{"compound": "GaRh₂SrGe", "space_group": "P4/nmm, no. 129", "method": "r2SCAN", "remark": "metallic, and in good metals electrons carry most of the heat", "Pugh's ratio B/G": 2.61, "longitudinal sound velocity [km/s]": 4.74, "shear-wave speed cs [km/s]": 2.39, "mean sound velocity vm [km/s]": 2.68, "Debye characteristic temperature [K]": 300, "amorphous limit of the lattice thermal conductivity [W m-1 K-1]": 0.75}
{"compound": "AlPd₆Sr₂P", "space_group": "R3̄m, no. 166", "method": "r2SCAN", "remark": "metallic, and in good metals electrons carry most of the heat", "Pugh's ratio B/G": 3.84, "longitudinal sound velocity [km/s]": 4.22, "shear-wave speed cs [km/s]": 1.86, "mean sound velocity vm [km/s]": 2.10, "Debye characteristic temperature [K]": 229, "amorphous limit of the lattice thermal conductivity [W m-1 K-1]": 0.59}
{"compound": "TiIrP", "space_group": "Pnma", "method": "r2SCAN", "remark": "metallic, and in good metals electrons carry most of the heat", "Pugh's ratio B/G": 2.23, "longitudinal sound velocity [km/s]": 6.01, "shear-wave speed cs [km/s]": 3.18, "mean sound velocity vm [km/s]": 3.56, "Debye characteristic temperature [K]": 441, "amorphous limit of the lattice thermal conductivity [W m-1 K-1]": 1.2}
{"compound": "Y₄LaCa", "space_group": "C2/m, no. 12", "method": "r2SCAN", "remark": "metallic, and in good metals electrons carry most of the heat", "Pugh's ratio B/G": 1.51, "longitudinal sound velocity [km/s]": 3.83, "shear-wave speed cs [km/s]": 2.27, "mean sound velocity vm [km/s]": 2.51, "Debye characteristic temperature [K]": 228, "amorphous limit of the lattice thermal conductivity [W m-1 K-1]": 0.43}
{"compound": "SnCoTeO₆", "space_group": "P3̄1c, no. 163", "method": "r2SCAN+U", "Pugh's ratio B/G": 2.23, "longitudinal sound velocity [km/s]": 5.95, "shear-wave speed cs [km/s]": 3.15, "mean sound velocity vm [km/s]": 3.52, "Debye characteristic temperature [K]": 463, "amorphous limit of the lattice thermal conductivity [W m-1 K-1]": 1.3}
{"compound": "SnIn₂Ir₂RuY₃", "space_group": "Amm2, no. 38", "method": "r2SCAN", "remark": "metallic, and in good metals electrons carry most of the heat", "Pugh's ratio B/G": 3.42, "longitudinal sound velocity [km/s]": 4.13, "shear-wave speed cs [km/s]": 1.89, "mean sound velocity vm [km/s]": 2.13, "Debye characteristic temperature [K]": 230, "amorphous limit of the lattice thermal conductivity [W m-1 K-1]": 0.58}
{"compound": "tau-boride Ni₂₁Hf₂B₆", "method": "r2SCAN", "remark": "metallic, and in good metals electrons carry most of the heat", "Pugh's ratio B/G": 2.62, "longitudinal sound velocity [km/s]": 6.23, "shear-wave speed cs [km/s]": 3.13, "mean sound velocity vm [km/s]": 3.51, "Debye characteristic temperature [K]": 487, "amorphous limit of the lattice thermal conductivity [W m-1 K-1]": 1.5}
{"compound": "ZnMg₆Sr₂", "space_group": "C2/m, no. 12", "method": "r2SCAN", "remark": "metallic, and in good metals electrons carry most of the heat", "Pugh's ratio B/G": 2.01, "longitudinal sound velocity [km/s]": 4.43, "shear-wave speed cs [km/s]": 2.42, "mean sound velocity vm [km/s]": 2.70, "Debye characteristic temperature [K]": 266, "amorphous limit of the lattice thermal conductivity [W m-1 K-1]": 0.56}